Computed values

Within HSEsol, Rb2SeF6 (Fm-3m) is found to have a computed band gap of 5.67 eV.
Within r2SCAN+rVV10, intermetallic RhAl3 (Cmcm) is found to have a computed band gap of 0.00 eV.
Within HSE06, Fr2Na2TeSe (Imma) is found to have a computed band gap of 2.41 eV.
intermetallic TiNbNi2Zn2 (P-3m1) (at 20 GPa) was studied in HSE06, where its computed band gap equals 0.00 eV.
HfSn3SSe7 (P3m1) (+2.4% biaxial strain in the (0001) plane, other dimensions held) was studied in B3LYP, where its computed band gap equals 1.66 eV.
Within HSE06+D3(BJ), Sc2CH2 (P-3m1) is found to have a computed band gap of 0.00 eV.
Within RS-DDH, MgSiO3 post-perovskite (Cmcm) (-1% uniaxial strain along [010]) is found to have a computed band gap of 8.40 eV. In experiments on unstrained MgSiO3 (enstatite, Pbca), the band gap is 8.8 eV (300 K, normal-incidence specular reflectance).
the francium lutetium sulfide FrLuS2 (P63/mmc) was studied in PBEsol+SOC, where its computed band gap equals 1.82 eV.
Within PBEsol, CsKRb2Mg4P4 (I4mm) (-1% biaxial strain in the (100) plane) is found to have a computed band gap of 1.67 eV.
Within PBEsol, the cesium rubidium vanadium nitride CsRbV2N4 (F-43m) is found to have a computed band gap of 0.56 eV.
rock-salt baria was studied in r2SCANh, where its computed band gap equals 3.13 eV. In experiments on it, the band gap is 4.2 eV (single crystal).
the barium aluminum gallium selenide BaAlGaSe4 (Ama2) (+3% uniaxial strain along [001], other dimensions held) was studied in HSE06, where its computed band gap equals 3.36 eV.
Within r²SCAN, Rb3AlGa2Bi3H3 (R3) is found to have a computed band gap of 0.33 eV.
Al5As3Sb2 (Imm2) (+1% biaxial strain in the (001) plane) was studied in r2SCAN0, where its computed band gap equals 2.27 eV.
Ga3AlP2As2 (P3m1) (+2.4% uniaxial strain along [1-100], other dimensions held) was studied in r2SCAN50, where its computed band gap equals 3.84 eV.
Within OFR2, the tungsten iridium silicide WIr2Si2 (P-3m1) is found to have a computed band gap of 0.00 eV.